## amorphous In-Ga-Zn oxide (In:Ga:Zn = 1:2:1), O atom (bonded to 2 In, 1 Ga and 1 Zn at 1.84 to 2.47 Å), defect-free, quenched sample 3
DFT-r2SCAN results
remark: such values missed their lab check; a learned potential made the glass; the sign means little, as η is near 1
quadrupole coupling C_Q of ¹⁷O: -2.87 MHz
field-gradient asymmetry η: 0.97

## gas-phase dissociation SnH2Me2⁻ → SnH2Me + CH3⁻
ωB97M-V//ωB97X-D3(BJ) results
remark: not checked against measurements; the ion is at best metastable
dissociation energy at 0 K: 2.16 eV

## NH2 on an unpassivated Si0.5Ge0.5(100) film surface, buckled dimers, primitive (2×2) reconstruction, coverage 0.82 per nm², intact
r²SCAN+rVV10 results
remark: this method missed its lab check; one random arrangement of the alloy
adsorption energy (negative if bound): -3.58 eV

## Ru in P63/mmc, Cl migration by the interstitial mechanism, in the fastest direction, nearly isotropic, under 1 bar of Cl2, as if the solution stayed dilute and no compound formed
r²SCAN+rVV10 + harmonic transition-state theory on rescaled r²SCAN geometries and vibrations results
remark: not checked against measurements; the small cell strains the interstitial, raising its energy; the small cell strains the saddle, raising its energy
log10 of the permeability in atoms/(m s) (100 °C): -86.4
log10 of the permeability in atoms/(m s) (400 °C): -40.1
log10 of the permeability in atoms/(m s) (800 °C): -18.6

## hydroxylated monoclinic ZrO2(-111), with 4.5 bridging OH per nm², surface O atom (bonded to 3 Zr, and to Hf of the adsorbate; 0.9 Å below the adsorbate-free surface's top heavy atom) beside the adsorbed product of the step O-H* + Hf(NEtMe)4 → O-Hf(NEtMe)3* + HNEtMe, coverage 0.75 per nm²
HSE06 ΔSCF on r²SCAN+rVV10 geometries results
remark: its lab check passed, but had no case like this; the product may have lower forms
core-level O 1s binding energy (from the vacuum level of the adsorbate-free surface, calibrated to one measured line): 534.60 eV
core-level O 1s binding-energy shift (relative to the substrate's own line): -0.03 eV

## amorphous Al2O3 with 7.2 OH per nm², Mo(CO)6 adsorbed on a full inhibitor layer of 1-octanethiol (bound by OctSH + OH* → C8H17S* + H2O; 4.5 per nm²), less one molecule per cell,, 1.11 nm² cell
transition-state theory on HSE06-D3(BJ)//r²SCAN+rVV10 results
remark: not checked against measurements; one patch of a glass that a learned potential made; the slab has a lower form; with estimated vibrations
Arrhenius activation energy of molecular desorption (250 °C): 0.39 eV
log10 of the rate constant of molecular desorption in s⁻¹ (150 °C): 11.7
log10 of the rate constant of molecular desorption in s⁻¹ (250 °C): 12.6

## Zn-O cleavage step in wet etching of In, Ga, Zn or Sn oxide (e.g. IGZO or ITO) with aqueous HCl (cluster model Zn(OH)(H2O)2-OZn(OH)(H2O)2), 3 further explicit waters, etchant at 1 mol/L, its parts already together, a path on which the metal first binds the new group
ωB97M-V/SMD//B3LYP-D4 results
remark: this method missed its lab check; the metal has fewer neighbors than in many solids, so may react far more easily than its film; the metal may hold too few waters; ωB97M-V's barriers on metals are below measured ones; forms with a further bridge, which can be much lower, were left out
Gibbs energy barrier at 25 °C (largest rise from the reactants or any minimum reached first): 44.5 kJ/mol
log10 of the Eyring rate per bond in s⁻¹ (25 °C, 1 mol/L of preassociated etchant): 5.0

## interstitial H near the interface of ZrO2/SiO2 on Si(001), 6.5 Å into the Si from interface 1, the upper (001) face of Si against SiO2, bonded to 2 Si at charge +1, bonded to 1 Si at charge -1, Fermi level at the VBM of Si, against H2 molecules
HISS results
remark: one site in one model; its depth differs with its charge; not checked against measurements
formation energy (charge +1): 0.65 eV

## gaseous MnCl(CO)5, name: pentacarbonylchloromanganese
ωB97M-V without VV10//ωB97X-D3(BJ) results
remark: not checked against measurements
mean static electronic polarizability: 17.0 Å³

## hydroxylated α-cristobalite SiO2(101) with 4.9 single silanols per nm², reaction O-H* + WF6 → O-WF5* + HF (first ligand exchange), 1.63 nm² cell
transition-state theory on ωB97M-V//r²SCAN+rVV10 results
remark: r2SCAN+rVV10 missed its lab check on barriers
log10 of the rate constant of crossing the barrier in s⁻¹ (from the adsorbed state, 300 °C): 3.8
log10 of the rate constant of crossing the barrier in s⁻¹ (from the adsorbed state, 400 °C): 4.8

## gaseous HfCl2(OiPr), name: dichloro(isopropoxo)hafnium
binary-encounter-Bethe (BEB) theory on Hartree-Fock orbitals with an ωB97M-V threshold results
remark: not checked against measurements; Hartree-Fock's electronic state may differ from DFT's
electron-impact ionization rate coefficient (Maxwellian electrons, kT = 2 eV): 6.1e-16 m³/s
electron-impact ionization rate coefficient (Maxwellian electrons, kT = 3 eV): 4e-15 m³/s
electron-impact ionization rate coefficient (Maxwellian electrons, kT = 5 eV): 2.5e-14 m³/s
electron-impact ionization rate coefficient (Maxwellian electrons, kT = 10 eV): 1.3e-13 m³/s

## AlN(0001) with 0.75 ML NH2 + 0.25 ML NH3 on the surface Al atoms, bis(ethylcyclopentadienyl)ruthenium adsorbed, 1.00 nm² cell
transition-state theory on ωB97M-V//r²SCAN+rVV10 results
remark: not checked against measurements; crowded by its periodic images; the polar slab has an unscreened field
Arrhenius activation energy of molecular desorption (250 °C): 0.83 eV
log10 of the rate constant of molecular desorption in s⁻¹ (150 °C): 7.4
log10 of the rate constant of molecular desorption in s⁻¹ (250 °C): 9.3
log10 of the rate constant of molecular desorption in s⁻¹ (350 °C): 10.6
log10 of the rate constant of molecular desorption in s⁻¹ (450 °C): 11.5

## bare W(110) versus amorphous SiO2 with 4.1 OH per nm², initial uptake of HfI4 after the inhibitor trimethoxy(propyl)silane (100 Pa; a layer with a one-molecule gap in each cell wherever it stays), precursor at 10 Pa
transition-state theory on rev-vdW-DF2//r²SCAN+rVV10 (no better than guessing on published processes) results
remark: this method missed its lab check on sticking probabilities; first steps on ideal surfaces, not a film's selectivity; one patch of a glass that a learned potential made; the reference surface relaxed to a lower form; the slab has a lower form; this approach missed its lab check on selectivity
log10 of the uptake rate on W(110) over that on SiO2 (150 °C): 0.0

## a-InZnO (In:Zn = 1:3), O atom (bonded to 2 In and 2 Zn; 3.78 Å from the defect) at an O vacancy (charge 0; the missing O was bonded to 1 In and 3 Zn; nearest metals In at 1.7 Å, Zn at 1.8 Å, Zn at 1.9 Å, Zn at 2.3 Å and Zn at 3.4 Å)
LAK on r²SCAN geometries results
remark: such values missed their lab check; a learned potential made the glass
quadrupole coupling C_Q of ¹⁷O: -1.57 MHz

## fluorosilicate glass (SiOF) with 7% F (modelled as Si36F8O68), reaction Si-F + NH3 → Si-NH2 + HF of one molecule with one Si-F bond, at one 1.58 Å bond picked for a low transition state, with the attacked Si bonded to F at 1.58, O at 1.60, O at 1.61 and O at 1.62 Å, and the leaving F to Si at 1.58 Å, the 1st of 2 such, before the molecule comes
r²SCAN+rVV10 results
remark: the glass is a bond-switching model
Bader charge of the attacked Si: 3.28 e
Bader charge of the leaving F: -0.84 e

## H2O adsorbed on Co(0001)
r²SCAN+rVV10//rev-vdW-DF2 results
remark: the same calculation in rev-vdW-DF2 missed its lab check
adsorption energy (negative if bound): -0.55 eV

## amorphous In-Ga-Zn oxide (In:Ga:Zn = 1:4:1), O atom (neighbours Ga at 1.88 Å (which has 4 O), Ga at 2.00 Å (5 O), Ga at 2.14 Å (6 O); 2.95 Å from the defect) at an O vacancy (charge +1; the missing O was bonded to 1 In and 1 Ga; nearest metals Ga at 1.9 Å, In at 1.9 Å, Ga at 2.7 Å, Zn at 3.0 Å and Ga at 3.6 Å)
DFT-r2SCAN results
remark: not checked against measurements; a learned potential made the glass; this form is never the stable one in HSE06
isotropic ¹⁷O hyperfine coupling: -28.8 MHz
principal ¹⁷O hyperfine value (smallest in size): -20.3 MHz
principal ¹⁷O hyperfine value (middle in size): -20.4 MHz
principal ¹⁷O hyperfine value (largest in size): -45.7 MHz

## interfacial N in the Rh(111)/Ta-TaN(0001) coincidence interface (Ta-terminated TaN, WC structure type), one solute atom per 1.00 nm², matched at 16:13 surface cells, rotated by 13.9°, TaN strained by 1.5% and 1.5%
RPBE results
remark: the same calculation in r2SCAN missed its lab check; an idealized interface, with no sites tried inside the TaN; the conductor would break within itself first
Rice-Wang change in the work of separation per solute atom (negative if embrittling) (solute on the Rh fracture surface): -0.09 eV

## free-standing (001) slab of tetragonal (P42/nmc) HfO2 with 2 cation layers, indexed on a 3.6 × 3.6 × 5.2 Å cell, in-plane lattice relaxed, with areas as cut, bare, held to its symmetry
r²SCAN+rVV10 results
remark: not checked against measurements; keeps its phase only while its symmetry is held
mean cation Bader charge in cation layer 1 (counted from the surface, mean of both faces): 2.58 e

## HfO2 with the monoclinic P21/c structure, Ca acceptors on 3.12% of the cation sublattice, O-site vacancies (1.56%) providing charge compensation, clamped to the polar phase's (111) plane at +2% biaxial strain, in its own lowest orientation, one quasi-random Hf31CaO63 cell
DFT (LDA) results
remark: not checked against measurements
energy relative to the polar Pca21 film: -11.7 meV per formula unit

## isolated neutral Cu–I atom pair, lowest electronic state found, spin-unrestricted
scalar-relativistic r²SCAN results
expectation value of S² (2.2 Å apart): 0.00

## β-Si3N4(0001) with 6.0 NH2 and 6.0 NH per nm², reaction Mo(CO)6 → Mo(CO)5* + CO (neutral ligand's displacement), 1.50 nm² cell
r²SCAN+rVV10 results
length of the new Mo-N bond in the product: 2.39 Å

## aqueous-phase reaction between HF and Ge(OH)2(OGeH3)2 forming GeH3(OH) and GeF(OH)2(OGeH3), undissociated molecules at 1 mol/L in pure water, no explicit solvent
r²SCAN-D4/SMD//B3LYP-D4 results
remark: checked against only a few measurements; the continuum hydrates HF too weakly
Gibbs energy of reaction at 25 °C: -27.5 kJ/mol

## Si36N22C28H54 model of a-SiCN:H at 39 at% H, reaction Si-CH3 + H2S → Si-SH + CH4 of one molecule with one Si-CH3 bond, at one 1.86 Å bond picked as typical, with the attacked Si bonded to 2 N and 2 C, and the leaving C to 3 H and 1 Si at angles of 110°, 111° and 112° to the bond, in the product
r²SCAN+rVV10 results
remark: the glass is a bond-switching model
Bader charge of the attacked Si: 2.94 e
Bader charge of the molecule's S: -0.72 e

## orthorhombic TiRhSi in Pnma, orthorhombic, r2SCAN structure, axes b < a < c
DFT-HSE06 results
mean Fermi velocity: 2.88 ×10⁵ m/s

## a-InGaO (In:Ga = 1:1), O atom (bonded to 2 In and 1 Ga; 3.03 Å from the defect) at interstitial H (charge -1; as H on metal; nearest metals Ga at 1.7 Å, In at 2.0 Å, Ga at 2.7 Å, In at 3.3 Å and In at 3.3 Å)
LAK on r²SCAN geometries results
remark: such values missed their lab check; a learned potential made the glass; usually not the lowest form at this charge
quadrupole coupling C_Q of ¹⁷O: 5.27 MHz

## the reaction SiN(CH3)2* + H* → HN(CH3)2* + Si* on Si-terminated C49-TiSi2(021) (axes a < c < b)
harmonic transition-state theory on optB88-vdW//rev-vdW-DF2 results
remark: the same calculation in rev-vdW-DF2 missed its lab check on barriers; the saddle is only one stage's, and another may be higher; DFT didn't follow the whole path
log10 of the forward rate constant in s⁻¹ (200 °C, per site at unit coverages): -2.0
log10 of the forward rate constant in s⁻¹ (300 °C, per site at unit coverages): 0.6
log10 of the forward rate constant in s⁻¹ (400 °C, per site at unit coverages): 2.4
log10 of the backward rate constant in s⁻¹ (300 °C, per site at unit coverages): 5.4

## cubic CoSi in P213, cubic, silicon-site rhenium (ReSi)
PBEsol + defect scattering theory results
remark: not checked against measurements; only the initial slope, as a whole at.% may add far less; may not be converged with the cell's size
residual resistivity in the dilute limit: 441 μΩ cm per at.%

## cubic MgO in Fm-3m, cubic, primary Mg recoil, bonded to 6 O, 184-atom cell at 0 K, kicked about 3° off [100], 3° from pointing at a bonded neighbour, on a line that passes 0.1 Å from the O atom 2.1 Å ahead, one trajectory after a recoil of 117 eV
r²SCAN molecular dynamics results
kinetic energy of the struck atom (at 3.33 fs): 93.58 eV
kinetic energy of the struck atom (at 4.49 fs): 56.70 eV
kinetic energy of the struck atom (at 6.68 fs): 10.20 eV
kinetic energy of the struck atom (at 10.02 fs): 4.00 eV
kinetic energy of the struck atom (at 15.38 fs): 2.23 eV
kinetic energy of the struck atom (at 22.8 fs): 1.09 eV

## 2-atom Sn cluster on bare Ti-terminated TiN(111), lowest form found, unreacted with the surface
r²SCAN+rVV10 results
remark: this method missed its lab check; the program warned about an electronic state; the slab's magnetism may be an artefact
binding energy per atom against isolated adatoms (positive if bound): 0.16 eV
energy to detach one atom as an isolated adatom: 0.33 eV
binding energy per atom against free atoms (positive if bound): 4.69 eV

## cubic Si in Fd-3m, cubic, (100) cleavage with Ge replacing Si atoms at the fracture plane, 1.69 Ge per nm² or 1 per 4 primitive cells of the plane, neutral cell, cut between atomic planes 1.36 Å apart
PBEsol on rescaled r²SCAN geometries results
remark: not checked against measurements; may be of another magnetic state
change in the relaxed work of separation per Ge atom (its segregation energy from the crystal to the new surface, negative if it embrittles): -0.35 eV
relative change in the relaxed work of separation (from the pure crystal's): -3.5 %
relaxed work of separation (both faces together): 2.58 J/m²

## amorphous MoO3 with 4.1 OH per nm² (a model of molybdenum's native oxide), reaction [C4H9S]* + HfCl4 → Cl* + [C4H9S]HfCl3 at a full inhibitor layer of butanethiol (bound by BuSH + OH* → C4H9S* + H2O; 4.1 per nm²), less one molecule per cell,, 1.46 nm² cell, gas at 10 Pa
transition-state theory on r²SCAN+rVV10 results
remark: not checked against measurements; no saddle was found; one patch of a glass that a learned potential made; the products lie above the transition state; with estimated vibrations
log10 of the net rate per site in s⁻¹, ignoring competing reactions (150 °C): -4.2
log10 of the net rate per site in s⁻¹, ignoring competing reactions (250 °C): -0.4
log10 of the net rate per site in s⁻¹, ignoring competing reactions (350 °C): 0.8